DFT results

Formula, Symmetry, Case, Functional, Remark, Defect formation energy [eV]
Sb₂AsS₂, No. 12, "neutral Asᵢ, 30-atom cell, from the pure elements", rSCAN, doubtful: it includes the strain energy of another functional's geometry, 2.4
Ge₇Sn, No. 31, "neutral V_Ge (site 6 of 7), 32-atom cell, Ge-rich", MACE-MPA-0 (machine-learned potential), -, 2.0
Ba₄ICl₇, No. 6, "neutral V_Cl (site 6 of 7), 24-atom cell, from the pure elements", PBEsol+D3(BJ), doubtful: it includes the strain energy of another functional's geometry, 5.3
TiSnSe₄, No. 164, "neutral V_Se (next to 3 Ti), 24-atom cell, from the pure elements", PET-OMAD-S (machine-learned potential), doubtful: it includes the strain energy of another functional's geometry, 2.2
Hf₃ZrS₈, No. 12, "neutral V_Hf (site 2 of 2), 24-atom cell, from the pure elements", PBE+D3(BJ), -, 9.2
Ga₂Al₄PAs₅, No. 156, "neutral V_Al (site 4 of 4), 36-atom cell, from the pure elements", PET-OMat-S (machine-learned potential), -, 3.6
In₃GaAs₂Sb₂, No. 6, "neutral V_In (site 2 of 3), 32-atom cell, from the pure elements", LAK, doubtful: it includes the strain energy of another functional's geometry, 1.3
palladium (Pd), -, "neutral Hᵢ, 27-atom cell, from the pure elements", MACE-MPA-0 (machine-learned potential), -, -0.3
Li₁₅Si₄, No. 220, "neutral V_Li (13-fold site), 38-atom cell, Li-rich", GGA-PBEsol, -, 1.3
BaSrAl₂As₂, No. 6, "neutral V_Ba, 24-atom cell, from the pure elements", SCAN, doubtful: it includes the strain energy of another functional's geometry, 2.6
Cd3SeTe2, C2, "neutral Se vacancy, 24-atom cell, from the pure elements", r²SCAN, doubtful: it includes the strain energy of another functional's geometry, 2.3
SnGe₄SeTe₄, No. 8, "neutral Snᵢ, 30-atom cell, from the pure elements", TPSS, doubtful: it includes the strain energy of another functional's geometry, 2.0
InGaAs₂, No. 156, "neutral In_Ga, 36-atom cell, from the pure elements", GGA-PBEsol, -, 0.1
TiTaAl₄, No. 38, "neutral V_Al (site 4 of 4), 36-atom cell, from the pure elements", SevenNet-l3i5 (machine-learned potential), -, 2.1
InGa₃Se₂S₂, No. 156, "neutral Liᵢ, 32-atom cell, from the pure elements", PBE+D3(BJ), doubtful, -0.7
alumina (Al₂O₃), No. 148, "neutral V_Al (site 3 of 3), 40-atom cell, Al-rich", PBE+D4, doubtful: it includes the strain energy of another functional's geometry, 11.1